Calculated properties

Formula & Symmetry & System & Functional & Remark & Result \\
\hline
hexagonal TiSTe & No. 187 & at the lattice parameters of MoSTe & DFT (LDA) & doubtful & magnetization M 0.00 Bohr magnetons per atom \\
Hg2Cd4S3Se3 & P3m1 & - & SOGGA & - & elastic tensor component C44 12.87 GPa; Poisson's ratio (Voigt–Reuss–Hill average) 0.379; longitudinal wave velocity of the polycrystalline aggregate 3.536 km s⁻¹; isotropic aggregate V_S 1.561 km s⁻¹; Debye temperature Θ_D from the average sound velocity 176.2 K \\
hexagonal CaYPd4Zn2 & No. 187 & - & MACE-MPA-0 (machine-learned potential) & without LO-TO splitting & highest-frequency Γ mode without LO–TO splitting 169 cm-1 \\
orthorhombic AgRhF4 & No. 65 & - & optB88-vdW & - & average volume per atom 14.6 Å3/atom \\
HfZr2Ni & P4/mmm & - & SevenNet-0 (machine-learned potential) & - & average volume per atom 20.0 Å3/atom \\
hexagonal NaLiSe2 & No. 187 & - & TPSS & - & average volume per atom 22.8 Å3/atom \\
GaAl2P2As & I-4m2 & +1.5% biaxial strain in the (001) plane & GFN1-xTB (tight binding) & - & average volume per atom 22.1 Å3/atom \\
rhombohedral MgHgO2 & No. 166 & at a pressure of 12 GPa & hybrid DFT (HSE06) & - & calculated minimum direct band gap 3.487 eV \\
tetragonal BaYNO & No. 123 & - & DFT (LDA) & - & average volume per atom 17.3 Å3/atom \\
rhombohedral NiZn5 & No. 155 & - & SevenNet-l3i5 (machine-learned potential) & - & minimum optical phonon frequency ω_min at the Γ point (imaginary modes negative) 86.67 cm-1 \\
trigonal AgB & No. 164 & at the lattice parameters of PtB & DFT (r2SCAN) & - & ρλ perpendicular to the c-axis 7.713 10⁻¹⁶ Ω m²; ρ × λ parallel to the c axis 9.175 10⁻¹⁶ Ω m² \\
CuAl2-type Ta2Ni & No. 140 & - & DFT (LDA) & - & electronic DOS in a window of about ±0.4 eV centered on the Fermi energy 0.940 states/eV per atom \\